| Compound | Symmetry | Case | Method | Valence band maximum below the vacuum level [eV] |
|---|---|---|---|---|
| trigonal Ga<sub>3</sub>AlPSb<sub>3</sub> | P3m1, #156 | (11-20) face, 8.4 Å thick film | LDA | 4.99 |